Relaxed structures from a DFT study of the gas-phase protolysis Hf(NH2)I3 + NH3 → Hf(NH2)2I2 + HI

They can include metastable forms and fragments. Learned potentials proposed many of the starting structures.

The reactants' complex (5 H, 1 Hf, 3 I and 2 N atoms, singlet), relaxed in ωB97X-D3(BJ):
11
pbc="F F F"
Hf 0.807 -0.34 0.479
I -0.551 -2.304 1.773
I 2.139 -0.975 -1.803
I 2.87 0.042 2.164
N 0.072 1.529 0.622
H 0.525 2.213 1.217
H -0.73 1.956 0.181
N -1.074 -0.496 -0.988
H -1.109 -1.438 -1.368
H -1.952 -0.331 -0.503
H -0.997 0.144 -1.774
